Simulation summary

Formula & System & Theory & Remark & Reaction threshold energy from thermochemistry at 0 K [eV] \\
\hline
gas-phase DEA channel Bi(OH)₃ + e⁻ → Bi(OH)₂ + OH⁻ & - & r2SCAN-D4//ωB97X-D3(BJ) & not checked against measurements & 1.72 \\
gas-phase ion-pair formation e⁻ + Pt(MeCp)Me2 → Pt(MeCp)Me⁺ + CH3⁻ + e⁻ & - & ωB97M-V//ωB97X-D3(BJ) & not checked against measurements & 9.36 \\
gas-phase dissociative electron attachment e⁻ + Mo(allyl) → Mo⁻ + allyl & - & PBE0-D3(BJ)//ωB97X-D3(BJ) & not checked against measurements & 1.37 \\
gas-phase dissociative electron attachment e⁻ + GaMe2(dmp) → GaMe(dmp)⁻ + CH3 & dmp: 3-dimethylaminopropyl & ωB97M-V//ωB97X-D3(BJ) & not checked against measurements & 2.85 \\